DFT results

Formula, Symmetry, Case, Theory, Remark, Result
Hf3ZrO8, "Amm2, no. 38", +2% (001) biaxial strain, DFT (r2SCAN), -, V/N 11.5 Å^3/atom
RbPdAu3C6N6, "P312, no. 149", same cell size and shape as KPdAu3C6N6, DFT (r2SCAN), -, mean nearest-neighbour distance 1.472 Å; ⟨d⟩ from the Rb site to its 6 NNs 2.924 Å
Sc3Zn2Si4, "C2/m, no. 12", -, DFT (PBEsol), -, formation enthalpy -0.58 eV atom⁻¹
Ba2BiBr, "R-3m, no. 166", -, PBEsol+D3(BJ), doubtful: it relaxed to a cell whose proportions differ from the given one's by over 8%, formation enthalpy -1.72 eV atom⁻¹
Ca4MgTe5, R-3m, at 3 GPa, hybrid DFT (HSE06), -, V/N 29.2 Å^3/atom
VCoFe, P4/nmm, -, MACE-MPA-0 (machine-learned potential), -, lowest q = 0 optical phonon frequency ν_opt (minus sign if imaginary) 118.5 cm^-1
ZnTe, "P63/mmc, no. 194", initialized in the NiAs-type phase, DFT (LDA), -, electronic DOS in a window of about ±0.2 eV centered on the Fermi energy 0.288 states/eV per atom; mean Fermi velocity ⟨vF⟩ 5.945 10⁵ m/s; E − E(P63/mmc) 35.13 meV per atom
Cu2HgSiS4, I-42m, at 2 GPa, OFR2, -, V/N 18.5 Å^3/atom
Mg3Cd2Zn3O8, Cm, at 6 GPa, HSE06@PBE, -, calculated min. direct gap 2.082 eV
ZrCo5, "F-43m, no. 216", uniaxial strain ε = -3.6% along [111], DFT (LDA), -, electronic DOS in a window of about ±0.2 eV centered on the Fermi energy 1.410 states/eV per atom; near-EF spin polarization -63.04 %; largest local spin magnetic moment μ_spin 1.621 Bohr magnetons; magnetocrystalline anisotropy per atom (positive favours an easy axis over an easy plane) -0.049 meV per atom; K_MCA (> 0 for an easy axis) -0.679 MJ/m³; orbital moment m_orb of the most strongly magnetic element 0.070 Bohr magnetons
Sc3Hf2ZrRu3Ir3, "Imm2, no. 44", -2.25% (010) biaxial strain, DFT (r2SCAN), -, maximum distance from Sc to its first-shell neighbors 2.821 Å; relative change in the (010) interplanar spacing 1.865 %
fcc Ar, Fm-3m, +1.6% biaxial strain in the (111) plane, PET-OMat-S+D3(BJ) (machine-learned potential), -, V/N 39.8 Å^3/atom